Calculated properties

PBEsol predicts that tetragonal KW2O6 (potassium tungsten oxide) [P4/mmm] has an average linear CTE at 300 K from full quasi-harmonic PBEsol calculations of 4.0 ppm/K, a fraction of the positive thermal expansion canceled by negative-Grüneisen modes at 300 K (PBEsol) of 9 % and a PBEsol thermal pressure slope ΔPth/ΔT in the range 300–1000 K of 3.50 MPa/K.
PBEsol predicts that monoclinic Zr2RuSi2 (zirconium ruthenium silicide) [C2/m] has an average linear CTE at 300 K from full quasi-harmonic PBEsol calculations of 7.0 ppm/K and a fraction of the positive thermal expansion canceled by negative-Grüneisen modes at 300 K (PBEsol) of 0.0 %.
PBEsol predicts that hexagonal LaNiPH2 [P6_3/mmc] has an average linear CTE at 300 K from full quasi-harmonic PBEsol calculations of 12.0 ppm/K.
PBEsol gives tetragonal Sm2ThAlC (samarium thorium aluminum carbide) [P4_2/mmc] an average linear CTE at 300 K from full quasi-harmonic PBEsol calculations of 4.8 ppm/K, a fraction of the positive thermal expansion canceled by negative-Grüneisen modes at 300 K (PBEsol) of 24 % and a PBEsol magnitude of the mean linear thermal expansivity at T = 300 K of 4.6 ppm/K.
PBEsol gives NaZr3N4 [Pm-3m] an average linear CTE at 300 K from full quasi-harmonic PBEsol calculations of 9.9 ppm/K and a fraction of the positive thermal expansion canceled by negative-Grüneisen modes at 300 K (PBEsol) of 0.0 %.
PBEsol, fully quasi-harmonic predicts that CuAu-type MgIn has an average linear CTE at 300 K from full quasi-harmonic PBEsol calculations of 31.0 ppm/K.
PBEsol predicts that La3LuO [Pm-3m] has an average linear CTE at 300 K from full quasi-harmonic PBEsol calculations of 11.2 ppm/K, a proportion of the positive thermal expansion contribution cancelled by negative-Grüneisen phonons at 300 K in PBEsol of 0.0 % and a PBEsol magnitude of the thermal pressure coefficient αK_T at T = 300 K of 1.88 MPa/K.
PBEsol predicts that rhombohedral LiSnSb (lithium tin antimonide) [R3m] has an average linear CTE at 300 K from full quasi-harmonic PBEsol calculations of 35.7 ppm/K, a fraction of the positive thermal expansion canceled by negative-Grüneisen modes at 300 K (PBEsol) of 6 % and a (∂T/∂P)_S at 300 K from PBEsol of 16.2 K/GPa.
PBEsol, fully quasi-harmonic gives Heusler ScNi2Ga an average linear CTE at 300 K from full quasi-harmonic PBEsol calculations of 15.6 ppm/K.
PBEsol gives orthorhombic Y3In5 intermetallic [Cmcm] an average linear CTE at 300 K from full quasi-harmonic PBEsol calculations of 15.6 ppm/K, a fraction of the positive thermal expansion canceled by negative-Grüneisen modes at 300 K (PBEsol) of 0.0 % and a PBEsol thermal expansion mismatch with 21 × 10⁻⁶/K (average linear coefficient at 300 K) of 6.6 ppm/K.
PBEsol predicts that AcB2C2 [I4/mcm] has an average linear CTE at 300 K from full quasi-harmonic PBEsol calculations of 4.8 ppm/K, a fraction of the positive thermal expansion canceled by negative-Grüneisen modes at 300 K (PBEsol) of 4 % and a PBEsol magnitude of the mean linear thermal expansivity at T = 300 K of 4.7 ppm/K.
PBEsol gives cubic Ni3Ga4Si3 (nickel gallium silicide) [Im-3m] an average linear CTE at 300 K from full quasi-harmonic PBEsol calculations of 15.0 ppm/K and a fraction of the positive thermal expansion canceled by negative-Grüneisen modes at 300 K (PBEsol) of 0.0 %.
PBEsol predicts that CaLaTc4Si4 [P4/mmm] has an average linear CTE at 300 K from full quasi-harmonic PBEsol calculations of 6.2 ppm/K and a fraction of the positive thermal expansion canceled by negative-Grüneisen modes at 300 K (PBEsol) of 6 %.
PBEsol gives cubic La5Ru3Al2 intermetallic [I2_13] an average linear CTE at 300 K from full quasi-harmonic PBEsol calculations of 10.7 ppm/K and a fraction of the positive thermal expansion canceled by negative-Grüneisen modes at 300 K (PBEsol) of 0.0 %.
PBEsol gives tetragonal HoCoIn5 intermetallic [P4/mmm] an average linear CTE at 300 K from full quasi-harmonic PBEsol calculations of 16.3 ppm/K and a fraction of the positive thermal expansion canceled by negative-Grüneisen modes at 300 K (PBEsol) of 0.0 %.
PBEsol predicts that hexagonal NbBeB (niobium beryllium boride) [P-6m2] has an average linear CTE at 300 K from full quasi-harmonic PBEsol calculations of 5.4 ppm/K and a proportion of the positive thermal expansion contribution cancelled by negative-Grüneisen phonons at 300 K in PBEsol of 0.0 %.